Simulation summary

Crystal & Symmetry & Case & Method & Mean atomic volume [Å3/atom] \\
\hline
InGa2Al2As5 & I-4m2 & +1.5% uniaxial strain along [110] & SevenNet-0 (machine-learned potential) & 24.9 \\
Zr2Fe2Al & Immm, no. 71 & under uniaxial strain of +3% in the [100] direction & PBEsol & 15.9 \\
Ga2AlSbAs2 & Cm, no. 8 & - & PET-OMAD-S (machine-learned potential) & 24.6 \\
CaInN & P4/nmm, no. 129 & - & LDA & 17.2 \\
V3Cu & Cmmm, no. 65 & 10 GPa & PBEsol & 11.9 \\
BaCdPt2In & F222, no. 22 & - & r2SCAN & 24.0 \\
Pd3Te2 & R32, no. 155 & - & vdW-DF & 23.9 \\
SrMgZn2F8 & Cmmm, no. 65 & biaxially strained by +1.6% in the (001) plane & PBEsol & 13.3 \\